DFT results

| formula | symmetry | case | theory | remark | result |
|---|---|---|---|---|---|
| m-hafnium oxide | - | complex of a Ba-on-Hf substitution and a Li interstitial defect, charge 0, spin 1/2, about C1 symmetry, nucleus: O with 1 O at 2.06 Å and 3 Hf at 2.13 to 2.30 Å, with the most spin | r²SCAN on HSE06 geometries | this charge is never the stable one; in a test radical the isotropic part was over 25% off the all-electron value | ¹⁷O hyperfine coupling (Axx + Ayy + Azz)/3 -108 MHz; ¹⁷O anisotropic hfi parameter (A∥ − a)/2 -94.5 MHz |
| ordered Hf₀.₅Zr₀.₅O₂ | Pc | Fe-on-Hf substitution, polar orthorhombic phase, Hf and Zr in alternate (001) planes, charge +1, spin 5/2, about C1 symmetry, nucleus: O with 2 Hf at 2.02 to 2.21 Å and 1 Zr at 2.16 Å, 4.0 Å from the atom with the most spin | DD-PBE0 on HSE06 geometries | a lower, rearranged state exists | ¹⁷O hyperfine coupling (Axx + Ayy + Azz)/3 -2.75 MHz; ¹⁷O anisotropic hfi parameter (A∥ − a)/2 -2.87 MHz; ¹⁷O NQCC 1.86 MHz; spin density integrated over the atom's Voronoi cell 0.079 electrons |
| alpha-alumina | R-3c | complex of a La-on-Al substitution and an Y-on-Al substitution, charge +1, spin 1/2, about C1 symmetry, nucleus: O with 4 Al at 1.82 to 1.98 Å, 2.76 Å from the atom with the most spin | PBEsol on HSE06 geometries | - | ¹⁷O hyperfine coupling (Axx + Ayy + Azz)/3 -2.07 MHz; ¹⁷O anisotropic hfi parameter (A∥ − a)/2 -4.22 MHz; ¹⁷O NQCC 2.11 MHz; spin density integrated over the atom's Voronoi cell 0.025 electrons |
| quartz (silica) | P3₂21 | complex of a S-on-O substitution and a Sn-on-Si substitution, charge -1, spin 1/2, about C1 symmetry, nucleus: O with 1 Si at 1.58 Å and 1 Sn at 1.98 Å, 1.98 Å from the atom with the most spin | DFT-HSE06 | - | ¹⁷O hyperfine coupling (Axx + Ayy + Azz)/3 -36.9 MHz; ¹⁷O anisotropic hfi parameter (A∥ − a)/2 -5.63 MHz; ¹⁷O NQCC -4.48 MHz; electric field gradient asymmetry parameter 0.58; spin density integrated over the atom's Voronoi cell 0.035 electrons; PAW-sphere s spin population of the atom 0.004 electrons |
| m-zirconia | - | complex of a Cl-on-O substitution and a Hf-on-Zr substitution, charge 0, spin 1/2, on the O site with 3 Zr at a mean 2.09 Å, about C1 symmetry, nucleus: O with 4 Zr at 2.10 to 2.30 Å, 2.1 Å from the atom with the most spin | DD-PBE0 on HSE06 geometries | - | ¹⁷O hyperfine coupling (Axx + Ayy + Azz)/3 1.67 MHz; ¹⁷O anisotropic hfi parameter (A∥ − a)/2 -6.60 MHz; ¹⁷O NQCC -0.44 MHz; spin density integrated over the atom's Voronoi cell 0.071 electrons |
| α-quartz germanium dioxide | P3₁21 | Al-on-Ge substitution, charge 0, spin 1/2, about C1 symmetry, nucleus: O with 1 Al at 1.70 Å and 1 Ge at 1.71 Å, 2.77 Å from the atom with the most spin | DD-PBE0 on HSE06 geometries | HSE06, which gave the structure, may spread the hole too far | ¹⁷O hyperfine coupling (Axx + Ayy + Azz)/3 -1.27 MHz; ¹⁷O anisotropic hfi parameter (A∥ − a)/2 -4.61 MHz; ¹⁷O NQCC -6.08 MHz; spin density integrated over the atom's Voronoi cell 0.024 electrons |
| hafnon (hafnium silicate) | - | La-on-Hf substitution, charge 0, spin 1/2, about C1 symmetry, nucleus: O with 1 Si at 1.66 Å and 2 Hf at 2.18 to 2.29 Å, 2.25 Å from the atom with the most spin | DD-PBE0 on HSE06 geometries | the defect's images may have set the spin's place | ¹⁷O hyperfine coupling (Axx + Ayy + Azz)/3 -54.6 MHz; ¹⁷O anisotropic hfi parameter (A∥ − a)/2 -55.7 MHz; ¹⁷O NQCC 4.07 MHz; spin density integrated over the atom's Voronoi cell 0.331 electrons |